Simulation summary

Within rev-vdW-DF2, CCCC* dissociation into CCC* and C* on the Al/Ru-terminated RuAl(110) surface (remark: not checked against measurements) is found to have a reaction energy for separately adsorbed reactants and products of -0.07 eV. the dissociation of adsorbed SiH2I2 into adsorbed SiHI2 and H on Cl-covered, Si-terminated tetragonal WSi2(112) (8.0 Cl nm⁻²) (1.24 nm² cell) was studied in r2SCAN+rVV10//rev-vdW-DF2 (remark: the same calculation in rev-vdW-DF2 missed its lab check on clean surfaces' barriers; the layer has a lower arrangement that the search missed; the surface itself rearranges; counts from the reactant's rearranged layer; the top may be too high, as its layer is in a higher form than the reactant's; may include a further rebuilding of the surface; no saddle was found on the path), where its maximum energy along the proposed reaction path, relative to the gas-phase reactant equals 1.08 eV and its highest energy along the proposed pathway minus the clean-surface value, both relative to the gas phase equals 1.50 eV. A surface Ti atom (bonded to 5 O, and to O of the adsorbate; 1.4 Å below the adsorbate-free surface's top heavy atom) beside the adsorbed product of the step O-TiF3* + H2O → O-TiF2(OH)* + HF (earlier: TiF4 binds at O-H and loses F as HF) on hydroxylated anatase TiO2(001) surface (4.7 terminal OH/nm²) (coverage 0.78 per nm²) was studied in HSE06 ΔSCF on r2SCAN+rVV10 geometries (remark: its lab check passed, but had no case like this; the real surface's full reconstruction is left out; its calibration, in a metal, may not carry over; the product may have lower forms; less sure for a transition metal in a compound), where its Ti 2p3/2 BE (vs. E_vac of the adsorbate-free surface, one-point calibration to experiment) equals 463.68 eV. Within r2SCAN on r2SCAN+rVV10 geometries, the adsorbed product of the step O-H* + TiCl4 → O-TiCl3* + HCl on Ge(100)-(2×1), with one OH and one H on each dimer, and every OH on the same side of the row (coverage 0.78 per nm²) (remark: the product may have lower forms) is found to have a vacuum level with the adsorbate relative to that of the adsorbate-free surface of 0.53 eV.